Computed values

* hexagonal titanium iron phosphide (TiFeP) (space group P-62m, hexagonal), (10-10) slab, film 20.4 angstroms in thickness: r²SCAN (remark: doubtful) work function Φ 3.8 eV
* AgIn2Sn2 (space group I4mm), (110) surface, 11.5 Å film: GGA-PBEsol work function Φ 4.0 eV
* CoMoAs2 (space group P63/mmc), (10-10) surface, 11.8 Å film: r²SCAN+rVV10 work function Φ 4.9 eV
* monoclinic hafnium zirconium vanadium selenide (Hf₂ZrV₂Se₁₀) (space group C2/m, monoclinic), two-dimensional (2D) nanosheet, 1L: BEEF-vdW work function Φ 5.8 eV
* tetragonal Ti-Ta compound TiTa₂(110) surface (space group I4/mmm, tetragonal), film 7.0 angstroms in thickness: GGA-PBEsol work function Φ 4.9 eV
* tetragonal Mg-Zr-Zn compound MgZr₄Zn(110) surface (space group P4/mmm, tetragonal), film 8.9 angstroms in thickness: SCAN+rVV10 work function Φ 3.9 eV
* CsPtF6, (11-20) film, about 8 Å thick (on the ordered crystal's own axes), with Cl for the outermost F: DFT-LDA work function Φ 6.9 eV
* Th-Au-In compound ThAu₂In, (110)-cut slab, ~12 Å thick, outermost Au replaced by Pd: BEEF-vdW work function Φ 3.5 eV
* Mn2Ga2Se5, Si substituting for Ga in a sheet, 12.5% Si: HSEsol (remark: not the ground state; doubtful: this k-mesh is coarse for a metal) work function Φ 3.8 eV
* hexagonal manganese molybdenum phosphide (MnMoP₂) (space group P6₃/mmc, hexagonal), (11-20) slab, film 4.8 angstroms in thickness: HSE (remark: doubtful) work function Φ 4.6 eV
* TiNi3Al4 (space group I4/mmm), (100) surface, 9.7 Å film: HSEsol work function Φ 4.5 eV
* tetragonal Ca-Ag-Zn compound Ca₃Ag₂Zn(101) surface (space group P4/mmm, tetragonal), film 6.9 angstroms in thickness: HSE work function Φ 3.1 eV
* tetragonal Sc-Au-Ag compound ScAuAg(100) surface (space group P4/nmm, tetragonal), film 3.5 angstroms in thickness: mTASK work function Φ 3.3 eV
* hexagonal Ta-Sn compound TaSn₂(11-20) surface (space group P6₂22, hexagonal), film 6.2 angstroms in thickness: HSE work function Φ 4.2 eV
* monoclinic TaW₂S₃Se₃ (space group Cm, monoclinic), two-dimensional (2D) nanosheet, thickness of 3 layers: HSEsol (remark: doubtful) work function Φ 5.5 eV
* RhCo (space group P-3m1), (11-20) surface, 7.8 Å film: HSE (remark: doubtful) work function Φ 4.4 eV
* Ta-Mn compound TaMn, (110)-cut slab, ~13 Å thick, outermost Mn replaced by Ru: HSE work function Φ 5.0 eV
* tetragonal Cr-Zn compound CrZn₄(110) surface (space group I4/m, tetragonal), film 4.2 angstroms in thickness: HSE12s work function Φ 4.0 eV
* monoclinic Sr-Al-Sn compound Sr₃Al₂Sn₄(010) surface (space group C2/m, monoclinic), film 9.1 angstroms in thickness: v2-sregTM work function Φ 3.4 eV
* HfTaSSe3 (space group Pm), sheet, 2 layers: r²SCAN+D3(BJ) (remark: doubtful) work function Φ 5.0 eV
* monoclinic K₂N₂F(010) surface (space group C2/m, monoclinic), film 5.7 angstroms in thickness: HSE work function Φ 1.3 eV
* Rh-Pd-Ni compound RhPd₄Ni₄, (100)-cut slab, slab thickness of about 8 Å, surface indexed in the ordered cell: r²SCAN work function Φ 4.5 eV
* rhombohedral Ba-Ir compound BaIr(11-20) surface (space group R-3m, rhombohedral), film 4.4 angstroms in thickness: GGA-PBEsol work function Φ 2.8 eV
* Nb-Ru-Co compound NbRuCo, (11-20)-cut slab, ca. 8 Å thick: rev-vdW-DF2 work function Φ 4.9 eV